SnTeS4 in Pmn21 / SCAN+rVV10 / theoretical largest Eg near the Fermi energy: 0.904 eV / theoretical highest occupied to lowest unoccupied eigenvalue gap: 0.904 eV
AlAu2Hf in No. 225, Pt atom occupying an Au lattice site (Pt_Au), substituted fraction x = 1/16 / DFT-PBEsol (remark: doubtful) / energy of substitution: -1.14 eV